Calculations on a Zn atom (neighbours O at 1.89, 1.90, 2.03 and 2.04 Å; nearest metal In at 2.87 Å; 7.02 Å from the defect) at an O vacancy holding one H (charge 0; as H on metal; the missing O was bonded to 1 In, 1 Ga and 1 Zn; nearest metals In at 2.1 Å, Zn at 2.1 Å, Ga at 3.0 Å, Ga at 3.5 Å and Zn at 3.7 Å) in amorphous InGaZnO4 of low density (4.75 g/cm³) with HSE06 on r²SCAN geometries (remark: a learned potential made the glass; this form is never the stable one in HSE06) yield a l = 0 component of the spin population in the atom's PAW augmentation sphere of 0.001 electrons, a p-orbital spin population in the atom's PAW sphere of 0.002 electrons and a local d spin magnetization in the PAW sphere of 0.003 electrons.

Calculations on an O atom (neighbours Ga at 1.85 Å (which has 4 O), Ga at 1.98 Å (4 O), In at 2.13 Å (6 O); 3.9 Å from the defect) at an O vacancy holding one H (charge 0; as H on metal; the missing O was bonded to 4 Ga; nearest metals Ga at 1.7 Å, Ga at 2.0 Å, Ga at 2.1 Å, Ga at 2.1 Å and Ga at 3.3 Å) in amorphous oxide of In and Ga in the atomic ratio 1:2 with HSE06 on r²SCAN geometries (remark: a learned potential made the glass; this form is never the stable one in HSE06) yield a l = 0 component of the spin population in the atom's PAW augmentation sphere of 0.008 electrons and a p-orbital spin population in the atom's PAW sphere of 0.057 electrons.

With r2SCAN, we obtain for an In atom (neighbours O at 2.06, 2.11, 2.13, 2.25, 2.29 and 2.62 Å; nearest metal Ga at 2.92 Å; 5.06 Å from the defect) at an O vacancy holding one H (charge 0; as H on metal; the missing O was bonded to 2 Ga and 2 Zn; nearest metals Ga at 1.8 Å, Zn at 1.8 Å, Zn at 2.5 Å, Ga at 2.6 Å and Zn at 3.3 Å) in amorphous oxide with a metal composition of In:Ga:Zn = 1:1:4 (remark: a learned potential made the glass; it may ionize in a larger cell; this form is never the stable one in HSE06) a l = 0 component of the spin population in the atom's PAW augmentation sphere of 0.003 electrons, a p-orbital spin population in the atom's PAW sphere of 0.001 electrons and a local d spin magnetization in the PAW sphere of 0.000 electrons.

Calculations on a Ga atom (neighbours O at 1.81, 1.83, 1.86 and 1.87 Å; nearest metal Zn at 3.13 Å; 6.2 Å from the defect) at an O vacancy holding one H (charge 0; as H on metal; the missing O was bonded to 2 Ga and 1 Zn; nearest metals Ga at 1.8 Å, Ga at 1.8 Å, Zn at 2.2 Å, Ga at 3.0 Å and Zn at 3.1 Å) in amorphous oxide of Ga and Zn in the atomic ratio 2:1 with LAK on r²SCAN geometries (remark: a learned potential made the glass; this form is never the stable one in HSE06) yield a l = 0 component of the spin population in the atom's PAW augmentation sphere of 0.002 electrons, a p-orbital spin population in the atom's PAW sphere of 0.002 electrons and a local d spin magnetization in the PAW sphere of 0.000 electrons.

With HSE06 on r²SCAN geometries, we obtain for an O atom (neighbours Ga at 1.85 Å (which has 4 O), Ga at 2.13 Å (5 O), In at 2.22 Å (4 O), In at 2.61 Å (4 O); 2.95 Å from the defect) at an O vacancy with one H 2.4 Å away (charge 0; as H on metal; the missing O was bonded to 2 In, 1 Ga and 1 Zn; the metals nearest to the vacant site are In at 2.0 Å, In at 2.1 Å, Ga at 2.2 Å, Zn at 2.5 Å and Zn at 3.6 Å) in amorphous In-Ga-Zn oxide (In:Ga:Zn = 1:3:2) (remark: a learned potential made the glass; this form is never the stable one in HSE06) a l = 0 component of the spin population in the atom's PAW augmentation sphere of 0.016 electrons and a p-orbital spin population in the atom's PAW sphere of 0.062 electrons.

With r2SCAN, we obtain for an O atom (neighbours Ga at 1.82 Å (which has 3 O), Ga at 1.83 Å (4 O), Zn at 2.08 Å (5 O); 3.19 Å from the defect) at an O vacancy holding one H (charge 0; as H on metal; the missing O was bonded to 1 Ga and 2 Zn; nearest metals Zn at 1.6 Å, Zn at 2.0 Å, Ga at 2.3 Å, In at 3.1 Å and Ga at 3.4 Å) in amorphous oxide with a metal composition of In:Ga:Zn = 5:1:3 (remark: a learned potential made the glass; it may ionize in a larger cell; this form is never the stable one in HSE06) a l = 0 component of the spin population in the atom's PAW augmentation sphere of 0.006 electrons and a p-orbital spin population in the atom's PAW sphere of 0.041 electrons.

Calculations on a Ga atom (neighbours O at 1.82, 1.84, 1.87 and 1.90 Å; nearest metal Zn at 2.77 Å; 4.67 Å from the defect) at an O vacancy holding one H (charge 0; as H on metal; the missing O was bonded to 1 Ga and 2 Zn; nearest metals Zn at 1.6 Å, Ga at 1.9 Å, Zn at 1.9 Å, Zn at 3.1 Å and Zn at 3.5 Å) in amorphous oxide of Ga and Zn in the atomic ratio 1:5 with r2SCAN (remark: a learned potential made the glass; it may ionize in a larger cell; this form is never the stable one in HSE06) yield a l = 0 component of the spin population in the atom's PAW augmentation sphere of 0.004 electrons, a p-orbital spin population in the atom's PAW sphere of 0.003 electrons and a local d spin magnetization in the PAW sphere of 0.001 electrons.

Calculations on an O atom (neighbours Ga at 1.91 Å (which has 4 O), In at 2.05 Å (4 O), In at 2.19 Å (5 O); 3.4 Å from the defect) at an O vacancy with one H 3.4 Å away (charge 0; as H on metal; the missing O was bonded to 3 In and 1 Ga; the metals nearest to the vacant site are In at 1.6 Å, Ga at 2.2 Å, In at 2.3 Å, In at 3.3 Å and Ga at 3.6 Å) in amorphous oxide of In and Ga in the atomic ratio 1:1 with LAK on r²SCAN geometries (remark: a learned potential made the glass; this form is never the stable one in HSE06) yield a l = 0 component of the spin population in the atom's PAW augmentation sphere of 0.005 electrons and a p-orbital spin population in the atom's PAW sphere of 0.064 electrons.

With LAK on r²SCAN geometries, we obtain for an In atom (neighbours O at 2.09, 2.12, 2.14 and 2.19 Å; H at 2.35 Å; nearest metal Zn at 3.11 Å; 2.16 Å from the defect) at an O vacancy holding one H (charge 0; as H on metal; the missing O was bonded to 2 In and 1 Zn; nearest metals In at 2.1 Å, In at 2.2 Å, Zn at 2.8 Å, In at 3.5 Å and Zn at 3.7 Å) in amorphous oxide of In and Zn in the atomic ratio 2:1 (remark: a learned potential made the glass; it may ionize in a larger cell; this form is never the stable one in HSE06) a l = 0 component of the spin population in the atom's PAW augmentation sphere of 0.004 electrons, a p-orbital spin population in the atom's PAW sphere of 0.002 electrons and a local d spin magnetization in the PAW sphere of 0.002 electrons.

Calculations on an O atom (neighbours Ga at 1.88 Å (which has 5 O), In at 2.14 Å (6 O), In at 2.33 Å (6 O), In at 2.44 Å (4 O); 3.51 Å from the defect) at an O vacancy with one H 2.4 Å away (charge 0; as H on metal; the missing O was bonded to 1 In and 2 Ga; the metals nearest to the vacant site are In at 1.8 Å, In at 2.4 Å, Ga at 2.6 Å, Zn at 3.0 Å and Ga at 3.5 Å) in amorphous oxide with a metal composition of In:Ga:Zn = 2:1:1 with HSE06 on r²SCAN geometries (remark: a learned potential made the glass; this form is never the stable one in HSE06) yield a l = 0 component of the spin population in the atom's PAW augmentation sphere of 0.004 electrons and a p-orbital spin population in the atom's PAW sphere of 0.030 electrons.

With r2SCAN, we obtain for an H atom (neighbours Ga at 1.67 Å (which has 3 O), Ga at 1.79 Å (3 O); nearest O at 2.68 and 2.70 Å) at an O vacancy holding one H (charge 0; as H on metal; the missing O was bonded to 2 Ga and 1 Zn; nearest metals Ga at 1.9 Å, Ga at 2.0 Å, Zn at 3.4 Å, Ga at 3.7 Å and Ga at 3.7 Å) in amorphous oxide of Ga and Zn in the atomic ratio 1:1 (remark: a learned potential made the glass; this form is never the stable one in HSE06) a l = 0 component of the spin population in the atom's PAW augmentation sphere of 0.001 electrons.

With r2SCAN, we obtain for an O atom (neighbours Ga at 1.82 Å (which has 4 O), In at 2.15 Å (4 O), Zn at 2.16 Å (5 O), Zn at 2.28 Å (4 O); 2.67 Å from the defect) at an O vacancy with one H 2.8 Å away (charge 0; as H on metal; the missing O was bonded to 1 In, 1 Ga and 2 Zn; the metals nearest to the vacant site are Ga at 2.0 Å, In at 2.0 Å, Zn at 2.2 Å, Zn at 2.5 Å and In at 3.6 Å) in amorphous oxide with a metal composition of In:Ga:Zn = 3:2:1 (remark: a learned potential made the glass; it may ionize in a larger cell; this form is never the stable one in HSE06) a l = 0 component of the spin population in the atom's PAW augmentation sphere of 0.004 electrons and a p-orbital spin population in the atom's PAW sphere of 0.039 electrons.

Calculations on an In atom (neighbours O at 2.10, 2.15, 2.16 and 2.23 Å; H at 1.86 Å; nearest metal Zn at 3.10 Å; 1.86 Å from the defect) at an O vacancy holding one H (charge 0; as H on metal; the missing O was bonded to 3 In; nearest metals In at 2.1 Å, In at 2.1 Å, In at 2.2 Å, In at 3.1 Å and Zn at 3.5 Å) in amorphous oxide of In and Zn in the atomic ratio 5:1 with LAK on r²SCAN geometries (remark: a learned potential made the glass; the structure isn't a minimum in HSE06; it may ionize in a larger cell; this form is never the stable one in HSE06) yield a l = 0 component of the spin population in the atom's PAW augmentation sphere of 0.007 electrons, a p-orbital spin population in the atom's PAW sphere of 0.011 electrons and a local d spin magnetization in the PAW sphere of 0.002 electrons.

With LAK on r²SCAN geometries, we obtain for an In atom (neighbours O at 2.17, 2.18, 2.21, 2.21, 2.29 and 2.30 Å; nearest metal Zn at 3.02 Å; 7.31 Å from the defect) at an O vacancy holding one H (charge 0; as H on metal; the missing O was bonded to 3 In; nearest metals In at 2.1 Å, In at 2.2 Å, In at 2.3 Å, Ga at 3.0 Å and Zn at 3.4 Å) in amorphous In-Ga-Zn oxide (In:Ga:Zn = 4:2:3) (remark: a learned potential made the glass; it may ionize in a larger cell; this form is never the stable one in HSE06) a l = 0 component of the spin population in the atom's PAW augmentation sphere of 0.003 electrons, a p-orbital spin population in the atom's PAW sphere of 0.001 electrons and a local d spin magnetization in the PAW sphere of 0.000 electrons.

With HSE06 on r²SCAN geometries, we obtain for an In atom (neighbours O at 2.10, 2.15, 2.15, 2.18, 2.20 and 2.27 Å; nearest metal In at 3.17 Å; 4.59 Å from the defect) at an O vacancy holding one H (charge 0; as H on metal; the missing O was bonded to 1 In, 2 Ga and 1 Zn; nearest metals Ga at 1.8 Å, In at 1.9 Å, Zn at 2.6 Å, Ga at 2.6 Å and In at 3.6 Å) in amorphous oxide with a metal composition of In:Ga:Zn = 1:2:1 (remark: a learned potential made the glass; this form is never the stable one in HSE06) a l = 0 component of the spin population in the atom's PAW augmentation sphere of 0.003 electrons, a p-orbital spin population in the atom's PAW sphere of 0.002 electrons and a local d spin magnetization in the PAW sphere of 0.001 electrons.

With LAK on r²SCAN geometries, we obtain for an O atom (neighbours Zn at 2.08 Å (which has 4 O), In at 2.08 Å (5 O), In at 2.15 Å (4 O), In at 2.25 Å (5 O); 3.57 Å from the defect) at an O vacancy holding one H (charge 0; as H on metal; the missing O was bonded to 1 In and 3 Zn; nearest metals Zn at 1.9 Å, Zn at 2.2 Å, Zn at 2.2 Å, In at 2.7 Å and Zn at 3.1 Å) in amorphous oxide of In and Zn in the atomic ratio 1:5 (remark: a learned potential made the glass; it may ionize in a larger cell; this form is never the stable one in HSE06) a l = 0 component of the spin population in the atom's PAW augmentation sphere of 0.007 electrons and a p-orbital spin population in the atom's PAW sphere of 0.062 electrons.

With LAK on r²SCAN geometries, we obtain for an H atom (neighbours Ga at 1.58 Å (which has 3 O), Ga at 1.77 Å (4 O); nearest O at 2.30 and 2.46 Å) at an O vacancy with two H 3.8 and 4.0 Å away (charge +1; as unbonded H and H on metal; the missing O was bonded to 3 Ga; the metals nearest to the vacant site are Ga at 1.7 Å, Ga at 2.1 Å, Ga at 2.5 Å, Ga at 3.0 Å and Ga at 3.4 Å) in amorphous oxide of Ga and Zn in the atomic ratio 5:1 (remark: a learned potential made the glass; this form is never the stable one in HSE06) a l = 0 component of the spin population in the atom's PAW augmentation sphere of 0.001 electrons.

Calculations on an In atom (neighbours O at 2.15, 2.16, 2.19, 2.20, 2.33 and 2.60 Å; nearest metal Zn at 3.16 Å; 3.96 Å from the defect) at an O vacancy holding one H (charge 0; as H on metal; the missing O was bonded to 1 In, 1 Ga and 1 Zn; nearest metals In at 2.0 Å, Zn at 2.2 Å, Ga at 2.4 Å, Zn at 3.1 Å and Zn at 3.2 Å) in amorphous oxide with a metal composition of In:Ga:Zn = 1:1:2 with r2SCAN (remark: a learned potential made the glass; it may ionize in a larger cell; this form is never the stable one in HSE06) yield a l = 0 component of the spin population in the atom's PAW augmentation sphere of 0.005 electrons, a p-orbital spin population in the atom's PAW sphere of 0.002 electrons and a local d spin magnetization in the PAW sphere of 0.000 electrons.

With r2SCAN, we obtain for a Ga atom (neighbours O at 1.81, 1.84, 1.87 and 1.87 Å; nearest metal Zn at 2.84 Å; 4.39 Å from the defect) at an O vacancy holding one H (charge 0; as H on metal; the missing O was bonded to 1 In, 1 Ga and 1 Zn; nearest metals Ga at 2.1 Å, Zn at 2.2 Å, In at 2.2 Å, Zn at 3.3 Å and Zn at 3.5 Å) in amorphous In-Ga-Zn oxide (In:Ga:Zn = 1:3:6) (remark: a learned potential made the glass; it may ionize in a larger cell; this form is never the stable one in HSE06) a l = 0 component of the spin population in the atom's PAW augmentation sphere of 0.004 electrons, a p-orbital spin population in the atom's PAW sphere of 0.003 electrons and a local d spin magnetization in the PAW sphere of 0.001 electrons.

With LAK on r²SCAN geometries, we obtain for an O atom (neighbours Ga at 1.89 Å (which has 5 O), Zn at 2.11 Å (4 O), In at 2.11 Å (4 O), Zn at 2.13 Å (4 O); 3.5 Å from the defect) at an O vacancy holding one H (charge 0; as H on metal; the missing O was bonded to 1 In, 1 Ga and 1 Zn; nearest metals Ga at 1.9 Å, Zn at 2.0 Å, In at 2.1 Å, In at 3.2 Å and In at 3.2 Å) in amorphous In-Ga-Zn oxide (In:Ga:Zn = 2:3:1) (remark: a learned potential made the glass; it may ionize in a larger cell; this form is never the stable one in HSE06) a l = 0 component of the spin population in the atom's PAW augmentation sphere of 0.004 electrons and a p-orbital spin population in the atom's PAW sphere of 0.049 electrons.

With HSE06 on r²SCAN geometries, we obtain for an O atom (neighbours Ga at 1.98 Å (which has 5 O), Zn at 1.98 Å (4 O), Zn at 2.01 Å (4 O), In at 2.31 Å (5 O); 2.42 Å from the defect) at an O vacancy with one H 4.3 Å away (charge 0; as H on metal; the missing O was bonded to 3 Ga; the metals nearest to the vacant site are Ga at 1.7 Å, Zn at 2.0 Å, In at 2.1 Å, Ga at 3.1 Å and Zn at 3.4 Å) in amorphous In-Ga-Zn oxide (In:Ga:Zn = 1:4:1) (remark: a learned potential made the glass; this form is never the stable one in HSE06) a l = 0 component of the spin population in the atom's PAW augmentation sphere of 0.004 electrons and a p-orbital spin population in the atom's PAW sphere of 0.042 electrons.